Task: estimate the DFT (r2SCAN) result for SnV2O7 (Pa-3).
Answer: highest infrared-active longitudinal optical mode frequency 1046 cm^-1

Q: What does DFT (r2SCAN) give for ScNb3(PO4)6 (R3, #146)?
A: The highest infrared-active longitudinal optical mode frequency is 1299 cm^-1.

Task: estimate the DFT (r2SCAN) result for ordered Ge0.25Si0.75O2 (P3221, #154).
Answer: highest infrared-active longitudinal optical mode frequency 1202 cm^-1

Q: What does r²SCAN and PBEsol+U give for copper iron diselenide (P-42m, #111)?
A: The highest infrared-active longitudinal optical mode frequency is 265 cm^-1.

Task: estimate the r²SCAN and r²SCAN+rVV10 result for B2 muriate of potash (Pm-3m, #221).
Answer: highest infrared-active longitudinal optical mode frequency 212 cm^-1
In experiments on KCl (Fm-3m), the zone-centre LO phonon is 214 cm⁻¹ (infrared reflectivity oscillator fit).

Q: What does DFT (r2SCAN) give for Na4BeAlSi4O12Cl (I-4, #82)?
A: The highest infrared-active longitudinal optical mode frequency is 1135 cm^-1.

Q: What does DFT (r2SCAN) give for pseudowollastonite-type barium metagermanate (C2/c, #15)?
A: The highest infrared-active longitudinal optical mode frequency is 869 cm^-1.

Task: estimate the DFT (r2SCAN) result for Ag2TiTeO6 (R3, #146).
Answer: highest infrared-active longitudinal optical mode frequency 688 cm^-1

Q: What does r²SCAN and r²SCAN+rVV10 give for Ge2O3(SO4) (Pmn21, #31)?
A: The highest infrared-active longitudinal optical mode frequency is 1437 cm^-1.

Task: estimate the r²SCAN+U and HSE06 result for InGeMoO6 (P42nm).
Answer: highest infrared-active longitudinal optical mode frequency 792 cm^-1

Task: estimate the DFT (r2SCAN) result for lithium hydrogen fluoride (R-3m, #166).
Answer: highest infrared-active longitudinal optical mode frequency 2314 cm^-1

Task: estimate the DFT (r2SCAN) result for SrNiC2 (Amm2, #38).
Answer: highest infrared-active longitudinal optical mode frequency 1519 cm^-1

Q: What does DFT (r2SCAN) give for BaY2O4 (Pnma)?
A: The highest infrared-active longitudinal optical mode frequency is 583 cm^-1.

Task: estimate the r²SCAN+U and HSE06 result for LaFeIrO6 (P312).
Answer: highest infrared-active longitudinal optical mode frequency 724 cm^-1

Task: estimate the DFT (r2SCAN) result for NaInSe2 (R-3m).
Answer: highest infrared-active longitudinal optical mode frequency 223 cm^-1

Task: estimate the DFT (r2SCAN) result for CaBiVO5 (Pbca, #61).
Answer: highest infrared-active longitudinal optical mode frequency 949 cm^-1

Task: estimate the DFT (r2SCAN) result for CsLaNb2O7 (P4/mmm).
Answer: highest infrared-active longitudinal optical mode frequency 926 cm^-1

Q: What does r²SCAN+U and HSE06 give for GaCrMoO6 (P42nm)?
A: The highest infrared-active longitudinal optical mode frequency is 811 cm^-1.

Q: What does r²SCAN+U and HSE06 give for Fe2(SeO3)3 (P63/m)?
A: The highest infrared-active longitudinal optical mode frequency is 921 cm^-1.

Task: estimate the r²SCAN and r²SCAN+rVV10 result for MgAl2Se4 (I-4, #82).
Answer: highest infrared-active longitudinal optical mode frequency 408 cm^-1

Task: estimate the r²SCAN+rVV10 and PBEsol+U result for MnAl2Te4 (I-42m, #121).
Answer: highest infrared-active longitudinal optical mode frequency 370 cm^-1

Q: What does DFT (r2SCAN) give for Cu2ZnSiTe3S (Cm, #8)?
A: The highest infrared-active longitudinal optical mode frequency is 436 cm^-1.

Task: estimate the r²SCAN and r²SCAN+rVV10 result for Sr5N2Se2 (C2/m, #12).
Answer: highest infrared-active longitudinal optical mode frequency 425 cm^-1

Task: estimate the DFT (r2SCAN) result for CdZr4(PO4)6 (R-3, #148).
Answer: highest infrared-active longitudinal optical mode frequency 1266 cm^-1